First-principles data

Q: What does DFT (r2SCAN) give for the (Cr_Cu + Cu_Cr) defect complex in CuCrSe₂ [#160] (charge: 0) (remark: ends as another defect, in which an exchanged atom lies far from the site that it was given)?
A: The energy to exchange two nearby atoms is 1.38 eV.

Q: What does DFT (r2SCAN) give for the (Al_Sc + Sc_Al) defect complex in Sc₃Al [#194] (charge: 0)?
A: The energy to exchange two nearby atoms is 1.49 eV.

Task: estimate the r2SCAN+rVV10 result for the (N_O + O_N) defect complex in C₁₄H₁₂InN₅O₈ [#41] (charge: 0).
Answer: energy to exchange two nearby atoms 2.05 eV

Task: estimate the r2SCAN+rVV10 result for As and Se on each other's sites in As2Se3 [C2/m] (charge: 0).
Answer: energy to exchange two nearby atoms 1.22 eV

Q: What does DFT (r2SCAN) give for the (Ge_Ta + Ta_Ge) defect complex in Ta₅Ge₃ [#140] (charge: 0)?
A: The energy to exchange two nearby atoms is 3.63 eV.

Task: estimate the DFT (r2SCAN) result for the (Cu_Hg + Hg_Cu) defect complex in velikite (Cu₂HgSnS₄) (charge: 0).
Answer: energy to exchange two nearby atoms 0.22 eV

Q: What does DFT (r2SCAN) give for the (Cu_La + La_Cu) defect complex in LaCu₄P₃ [#129] (charge: 0)?
A: The energy to exchange two nearby atoms is 4.79 eV.

Task: estimate the DFT (r2SCAN) result for Ga and In on each other's sites in InGaF6 [R-3] (charge: 0).
Answer: energy to exchange two nearby atoms 0.40 eV

Task: estimate the DFT (r2SCAN) result for Sn and Y on each other's sites in Y11Sn10 [I4/mmm] (charge: 0).
Answer: energy to exchange two nearby atoms 1.00 eV

Task: estimate the r2SCAN+rVV10 result for the (S_Se + Se_S) defect complex in ordered MoSe₀.₅S₁.₅ [#187] (charge: 0).
Answer: energy to exchange two nearby atoms -0.13 eV

Q: What does DFT (r2SCAN) give for the (B_Ge + Ge_B) defect complex in V₅Ge₃B [#193] (charge: 0)?
A: The energy to exchange two nearby atoms is 2.99 eV.

Task: estimate the r2SCAN+rVV10 result for the (K_Na + Na_K) defect complex in K₂NaAlP₂ [#72] (charge: 0).
Answer: energy to exchange two nearby atoms 1.13 eV

Task: estimate the DFT (r2SCAN) result for the (Bi_Nb + Nb_Bi) defect complex in triclinic BiNbO₄ (charge: 0).
Answer: energy to exchange two nearby atoms 2.08 eV

Q: What does DFT (r2SCAN) give for the (In_Ta + Ta_In) defect complex in wolframite InTaO₄ (charge: 0)?
A: The energy to exchange two nearby atoms is 1.47 eV.

Task: estimate the r2SCAN+rVV10 result for the (Bi_Te + Te_Bi) defect complex in pilsenite (Bi₄Te₃) (charge: 0).
Answer: energy to exchange two nearby atoms 0.05 eV

Task: estimate the DFT (r2SCAN) result for the (Al_Ta + Ta_Al) defect complex in Sr₄AlTaO₈ [#65] (charge: 0).
Answer: energy to exchange two nearby atoms 0.60 eV